RPBE//rev-vdW-DF2 gives the reaction MoH2Cp2(g) + 3 SiH2I2(g) → MoSi2(s) + SiI2(g) + 5 C2H2(g) + 2 H2(g) + 4 HI(g) (remark: this method missed its lab check, putting depositions too far uphill) an electronic energy of reaction of 11.81 eV, a reaction Gibbs energy at 200 °C with all gaseous species at partial pressures of 1 bar of 5.47 eV, a reaction Gibbs energy at 300 °C with all gaseous species at partial pressures of 1 bar of 4.30 eV and a reaction Gibbs energy at 400 °C with all gaseous species at partial pressures of 1 bar of 3.12 eV.

r2SCAN on r2SCAN+rVV10 geometries predicts that the reaction Al-O + H2 → Al-H + H-O of one molecule with one Al-O bond in LaAlO3 (amorphous) (at one 1.76 Å bond of the attacked AlO4 unit, selected for low transition-state energy, the leaving O bound to 1 Al and 3 La at 84°, 123° and 131° from the bond) (remark: the same calculation in r2SCAN+rVV10 missed its lab check on reaction energies; a learned potential made the glass; other bonds change too; the search is unsure in glasses with a metal; the attacked bond doesn't fully break) has a reaction energy ΔE referenced to the isolated molecule and the bare glass, negative if favorable of 0.44 eV.

r2SCAN ΔSCF on r2SCAN+rVV10 geometries gives an O atom (in CHO2; bonded to C, and to Hf of the surface; one of 2 alike) of reacted HCOOH (split into CHO2 (on Hf) and H (on O)) on a-HfO2 with F coverage of 6.7 nm⁻² (θ = 0.84 nm⁻²) (remark: its lab check passed, but had no case like this; one small patch, and a learned potential made the glass; the surface is metastable, as it has a lower form; other products may be lower) an O 1s BE (vs. E_vac of the adsorbate-free surface, one-point calibration to experiment) of 537.48 eV, a XPS chemical shift of O 1s from the substrate component of 1.85 eV, an initial-state term of ΔE_B(O 1s) relative to the substrate line of 0.74 eV and an O 1s final-state shift vs. the substrate line of 1.11 eV.

r2SCAN+rVV10 predicts that a shorted capacitor of polar (Pca21) HfO2 (001) between Mo(110) electrodes (10 cation planes thick, bcc Mo strained to fit the film, abrupt single-domain model, polarization counted from cubic fluorite, at the interface that the polarization points away from) (remark: not checked against measurements) has an out-of-plane separation Δz between the film's outermost cations and the electrode's terminating plane of 2.79 Å, a buckling Δz of the first electrode plane of 0.27 Å, a Bader charge summed over the near half of the electrode, per interface area of 3.14 e/nm², an average Bader charge of the film's outermost O atoms of -1.24 e and a maximum vertical offset Δz of the film's O from its outermost cations (positive toward the electrode) of 1.48 Å.

HSE06 ΔSCF on r2SCAN+rVV10 geometries gives a C atom (in C2H6Al; bonded to 3 H and Al; one of 2 alike) of the adsorbed product of the step Ge-H* + AlMe3 → Ge-AlMe2* + CH4 on germanium (100) surface in the 2×1 reconstruction with one hydrogen atom bonded to each dimer atom (θ = 0.78 nm⁻²) (remark: its lab check passed, but had no case like this; the product may have lower forms) a C 1s BE (vs. E_vac of the adsorbate-free surface, one-point calibration to experiment) of 288.55 eV.

DD-r2SCAN gives the complex formed by an oxygen vacancy and beryllium-site lithium (VO–LiBe) in bromellite (beryllia) (energetically preferred configuration in each charge state) (remark: not checked against measurements) a relaxation volume ΔV_rel of the 0 charge state of 4.1 Å^3, a slope of the defect formation energy versus biaxial strain in the (001) plane (tensile positive) for charge state 0 of -107 meV/%, a minimum ∂E_form/∂ε over orientations, uniaxial tension along [100] with lateral relaxation, charge state 0 of -49 meV/% and a dE_f/dε for uniaxial stress ∥ [100] (ε > 0 in tension, q = 0, max. over orientations) of -36 meV/%.

BEEF-vdW on rev-vdW-DF2 geometries predicts that an ordered monolayer of the phosphonic acid C4H11O3P (R-PO(OH)2 → RPO3H* + H*, R = butyl, H* on a surface anion) on bare RuO2(110) surface (surface density 3.4 molecules per nm², 2 in each cell) (remark: this kind of calculation missed its lab check; r2SCAN+rVV10's magnetism here may be an artefact; such changes were mostly too negative; a proton has passed between the heads, so the equation gives their average form; without spin, though the layer may be magnetic) has a work function change upon coating of -0.52 eV.

r2SCAN ΔSCF on HSE06 geometries predicts that a Si atom (bonded to 3 Si at 2.33 to 2.38 Å and 1 Al at 2.41 Å; bonded to the added Al; 1.9 Å into the Si from the interface) at a Si dangling bond (backed by three Si, a model of the Pb1 centre) with Al in place of the Si (charge 0; 0.8 Å into the Si from the interface) in a stack of SiO2 on (001)-oriented Si (remark: atoms' shifts narrowly missed their lab check; one small model of the interface; the frozen core made Si's shifts 12% too large in test molecules) has a Si 2p CLS vs. the same atom with the defect absent of -0.33 eV.

r2SCAN meta-GGA gives N on Se's site next to N on Se's site in 2H-WSe2 (space group P63/mmc) (2H polytype, at the measured lattice, charge 0, Cs symmetry, local vibrational mode: the 3rd highest of 8, shared by the defect's N and N) a harmonic isotopic shift on replacing both ¹⁴N atoms of the defect with ¹⁵N of -19.2 cm-1.

r2SCAN ΔSCF on r2SCAN+rVV10 geometries predicts that a surface Si atom (bonded to Si and 4 Ti, and to Ta of the adsorbate; 0.1 Å below the adsorbate-free surface's top heavy atom; one of 2 alike) beside reacted TaF5 (split into F4Ta (on Si and Ti) and F (on Ti)) on bare C54-TiSi2(001) (coverage 0.64 per nm²) (remark: its lab check passed, but had no case like this; the thin slab distorts; the surface is metastable, as it has a lower form; other products may be lower) has a BE(Si 2p3/2) relative to the Fermi edge with single-line experimental calibration of 98.91 eV, a XPS chemical shift of Si 2p3/2 from the substrate component of -0.06 eV, an initial-state term of ΔE_B(Si 2p3/2) relative to the substrate line of -0.04 eV and a Si 2p3/2 final-state shift vs. the substrate line of -0.02 eV.

r2SCAN+rVV10 predicts that an adatom of Al on free-standing monolayer SnO (remark: the same atoms are lower as another defect; depends on the cell's size; not checked against measurements) has a neutral defect formation energy referenced to fcc Al of 1.35 eV.

transition-state theory on ωB97M-V//r2SCAN+rVV10 predicts that the etch step *TiBr2 + HBr(g) → *TiBr2-Br + H (on 1 O), where Br is shared with Ti (HBr splitting its H-Br bond; once the site has reacted with 2 HBr) on bare anatase TiO2(001) (1.28 nm² cell) (remark: not checked against measurements; the reference surface relaxed to a lower form; the surface is metastable, as it has a lower form) has a log10 of the rate of passing over the activation barrier in s⁻¹ per available site, gas reactant at 1 Torr, 25 °C of -11.8, a log10 of the rate of passing over the activation barrier in s⁻¹ per available site, gas reactant at 1 Torr, 250 °C of -5.7, a log10 of the rate of passing over the activation barrier in s⁻¹ per available site, gas reactant at 1 Torr, 600 °C of -2.3, a log10 of the kinetic constant in s⁻¹ for the adsorbed molecule passing over the barrier at 25 °C of -6.5, a log10 of the kinetic constant in s⁻¹ for the adsorbed molecule passing over the barrier at 250 °C of 1.4 and a log10 of the kinetic constant in s⁻¹ for the adsorbed molecule passing over the barrier at 600 °C of 5.6.

LAK on r2SCAN geometries predicts that an O atom (bonded to 2 In and 2 Zn; 2.49 Å from the defect) at an O vacancy with one H 3.4 Å away (charge -1; as H on metal; the missing O was bonded to 3 In and 1 Zn; the metals nearest to the vacant site are Zn at 1.6 Å, In at 1.9 Å, In at 1.9 Å, In at 2.8 Å and In at 3.4 Å) in amorphous In-Zn mixed oxide with a molar In-to-Zn ratio of 1:1 (remark: such values missed their lab check; a learned potential made the glass; it may ionize in a larger cell; metals trap two of the electrons, and in HSE06 such forms are almost never as stable as charge +1) has an electric quadrupole coupling constant C_Q of the O-17 nucleus of 3.39 MHz.

binary-encounter-Bethe (BEB) theory on G0W0 levels//ωB97X-D3(BJ) gives gaseous GaCl2(dmp) (name: dichloro(3-dimethylaminopropyl)gallium) (remark: not checked against measurements) a total EI cross section (10 eV) of 0.0309 Å², a total EI cross section (12 eV) of 0.846 Å², a total EI cross section (15 eV) of 3.72 Å², a total EI cross section (20 eV) of 9.54 Å², a total EI cross section (30 eV) of 17.8 Å² and a total EI cross section (50 eV) of 24.5 Å².

ωB97M-V//ωB97X-D3(BJ) predicts that the gas-phase dissociative ionization e⁻ + SiF3(SMe) → SiF3 + SMe⁺ (rearranged) + 2 e⁻ (remark: not checked against measurements) has a thermochemical threshold E_th(0 K) of 11.92 eV.

ωB97M-V//ωB97X-D3(BJ) gives the gas-phase dissociation LaH(NEtMe)2⁺ → La(NEtMe)2 + H⁺ (remark: not checked against measurements) a ΔE_diss(0 K) of 9.75 eV.

ωB97X-D3(BJ) gives a gas-phase ligand-exchange intermediate (reactants TiI4 + Ga(CH3)3, products Ti(CH3)I3 + Ga(CH3)2I) (on the singlet surface, new bonds made with the old ones still present) a distance between the Ga and I atoms that become bonded in the reaction of 2.68 Å and a Ga–I Mayer BO (bond made in the reaction) of 0.43.

r2SCAN-D4//ωB97X-D3(BJ) predicts that the pre-reactive complex in the gas-phase reaction of VCl4 with CH3CH(CH3)OH forming V(CH3CH(CH3)O)Cl3 and HCl (multiplicity = 2) (remark: not checked against measurements) has a H − H(separated reactants) at 298 K of -51.0 kJ/mol.

RPBE on r2SCAN geometries gives titanium-site hafnium (HfTi) in titanium mononitride (space group No. 225) (chemical potentials bounded by the elemental phases or spontaneous vacancy formation, competing compounds not considered) (remark: not checked against measurements) a heat of solution of bulk hafnium at the Ti-rich limit of -0.64 eV and a heat of solution of bulk hafnium at the N-rich limit of -2.40 eV.

DD-PBE0 on HSE06 geometries gives a gallium antisite on the phosphorus site (GaP) in zincblende gallium(III) phosphide (space group No. 216) (charge 0, spin 1, about C3v symmetry, nucleus: Ga with 4 P at 2.36 to 2.37 Å, 5.96 Å from the atom with the most spin, mean of 6 alike) (remark: the ground state is unsure) an integrated spin magnetization in the atom's Voronoi volume of 0.018 electrons.

rev-vdW-DF2 predicts that SiH2Cl2* dissociation to SiH2Cl* + Cl* over Si-precovered, Si-terminated NbSi2(10-12) (13.7 adatoms/nm²) (in-plane cell area 1.53 nm²) (remark: this method missed its lab check on clean surfaces' barriers; the surface itself rearranges; the layer has a lower arrangement that the search missed) has a reverse activation barrier from the separately adsorbed products of 1.55 eV.

harmonic transition-state theory on rev-vdW-DF2 gives the reaction Al(C2H5)(hfac)* → Al(C2H5)* + hfac* on Al/Cu-terminated η2-CuAl(001) (axes b < c < a) (hfac: hexafluoroacetylacetonate) (remark: this method missed its lab check on barriers; only an estimate, as no saddle converged; further bonds break past the saddle) a log10(k_1/s⁻¹), forward step, T = 200 °C of -4.6, a log10(k_1/s⁻¹), forward step, T = 300 °C of -1.3, a log10(k_1/s⁻¹), forward step, T = 400 °C of 1.0 and a log10 of the reverse rate coefficient in s⁻¹ per surface site at 300 °C, for unit coverages of the reacting species of 7.9.

HSE06 + one-dimensional multiphonon theory gives the complex formed by hydrogen at an interstitial site and zirconium-site yttrium (H_i–Y_Zr) in ordered Hf0.5Zr0.5O2 (space group No. 7) (spin state with total moment 0 μB for defect charge 0 and 1 μB for defect charge -1) (remark: one charge is never the lowest (negative U); from an extrapolated curve; such values missed their lab check badly, and real capture can be far faster) a direct multiphonon electron capture cross-section at 300 K, charge state 0 of 1.2e-16 cm², a direct multiphonon electron capture cross-section at 150 K, charge state 0 of 1.7e-17 cm², a direct multiphonon electron capture cross-section at 450 K, charge state 0 of 3.7e-16 cm², a direct multiphonon rate coefficient for electron capture at T = 300 K into the defect with initial charge q = 0 of 1e-09 cm³/s and an E_a of the electron capture cross section around 300 K, defect initially in charge state 0 of 0.08 eV.

r2SCAN meta-GGA predicts that an O atom (bonded to 2 Ga and 1 Zn at 1.85 to 1.97 Å) in amorphous Ga-Zn mixed oxide with a molar Ga-to-Zn ratio of 5:1 (quenched sample no. 5, free of defects) (remark: such values missed their lab check; a learned potential made the glass) has an electric quadrupole coupling constant C_Q of the O-17 nucleus of 5.09 MHz and an asymmetry parameter of the nuclear quadrupole interaction of 0.60.

rev-vdW-DF2 predicts that the reaction Si3H8* → SiH3SiHSiH3* + H* on Si-terminated IrSi(011) (axes b < a < c) precovered with 2.5 CH2CHCH2 per nm² (1.57 nm² cell) (remark: this method missed its lab check on clean surfaces' barriers; it may split as it lands; the layer rearranges into a higher form than its reference, and a lower one may exist) has a transition-state energy relative to the adsorbed reactant of 0.83 eV.

DD-RSH-CAM predicts that magnesium-site gold (AuMg) in ordered Mg0.125Zn0.875Se (space group No. 216) (ordered alloy) has a shortest Au–Se separation, defect charge +1 of 2.50 Å, an Au off-site displacement, q = +1 of 0.14 Å, a shortest Au–Se separation, defect charge 0 of 2.53 Å, an Au off-site displacement, q = 0 of 0.07 Å, a shortest Au–Se separation, defect charge -1 of 2.52 Å and an Au off-site displacement, q = -1 of 0.09 Å.

DD-RSH-CAM predicts that gallium-site platinum (PtGa) in ordered Ga0.25Al0.75P (space group No. 215) (ordered alloy) has a lowest stable charge state of -2 e.

HISS predicts that Mo on Al's site near the interface of amorphous Al2O3 on amorphous InGaZnO4 (0.6 Å into the amorphous Al2O3 from interface 2, at a site bonded to 4 O, Fermi level at the VBM of amorphous InGaZnO4, against bcc Mo and fcc Al) (remark: one site in one model; not converged with the cell's size; a hybrid's energy for a metal is a doubtful reference; not checked against measurements) has an E_form(q = +1) of 1.33 eV.

r2SCAN meta-GGA gives an O atom (bonded to 3 In and 1 Zn; 3.16 Å from the defect) at interstitial H (charge +1; as a hydroxyl; nearest metals Zn at 2.4 Å, Zn at 2.4 Å, In at 2.7 Å, In at 2.9 Å and Ga at 3.0 Å) in amorphous oxide with a metal composition of In:Ga:Zn = 3:1:1 (remark: such values missed their lab check; a learned potential made the glass) an electric quadrupole coupling constant C_Q of the O-17 nucleus of -1.53 MHz and an asymmetry parameter of the nuclear quadrupole interaction of 0.42.

ωB97X-D3(BJ) gives the gas-phase protolysis Al(CH3CH(CH3)O)(CH3)(OH) + H2O → Al(CH3CH(CH3)O)(OH)2 + CH4 a new Al–O bond length in the first product of 1.69 Å, a Mayer bond order of the first product's new aluminum–oxygen bond of 1.24, a partial atomic charge (Hirshfeld) on Al in product 1 of 0.69 e, a H–C internuclear separation for the new bond in the second-listed product of 1.10 Å and a Mayer bond order (MBO) of the newly formed H–C bond in the second product of 1.00.

r2SCAN+rVV10 predicts that OH on S's site in free-standing monolayer PdS2 (pentagonal) (remark: such values missed their lab check) has an E(+1/0) - E_VBM of -0.21 eV, a donor ionization energy (+1/0) of 1.65 eV, a CTL (+1/0) w.r.t. vacuum of -5.96 eV, an acceptor ionization energy (0/-1) of 0.93 eV, an E_CBM - E(0/-1) of 0.51 eV and a CTL (0/-1) w.r.t. vacuum of -4.82 eV.

HSE06 on r2SCAN geometries predicts that Cl_S at the Zn core of the 30° Shockley partial dislocation in zinc sulphide (space group No. 216) (Burgers vector 1/6⟨112⟩, line along ⟨110⟩, glide plane (111), core structure: glide set, unreconstructed, one defect per 15.2 Å of line) (remark: the same calculation in r2SCAN missed its lab check in Si; includes the potential of a charged line, which depends on the cell) has an E_b to the dislocation (E_b > 0 attractive), E_F − E_VBM = 1.05 eV of -0.29 eV and an E_b to the dislocation (E_b > 0 attractive), E_F − E_VBM = 2.42 eV of 0.59 eV.